According to RPBE ΔSCF on r2SCAN+rVV10 geometries, a C atom (bonded to H, 2 C and Ru; one of 4 alike) of intact adsorbed tricarbonyl(1,3-cyclohexadiene)ruthenium on (0001) face of ruthenium with 25% of its hcp hollows filled by oxygen in a 2×2 superstructure (coverage 0.99 per nm²) (remark: its lab check passed, but had no case like this) has a C 1s core-level binding energy (CLBE, Fermi-level reference, aligned to one measured peak) of 283.99 eV.